r2SCAN predicts that a (210)-oriented BiSr2BaI2Br surface (P4/mmm, no. 123) has a surface energy of 0.3 J/m².
r2SCAN+rVV10 predicts that the bismuth tungsten oxide BiW2O7 (I4/mmm, no. 139) has a shear modulus of 69 GPa and a Young's modulus of 164 GPa.
HSE06 predicts that KBa2La2B3O9Te (C222_1, no. 20) has a calculated band gap of 3.8 eV.
r2SCAN predicts that YRb3TeO6 (R-3c, no. 167) has a density of 4.66 g/cm³, an energy above competing phases of 25 meV/atom and a cohesive energy of 4.40 eV/atom.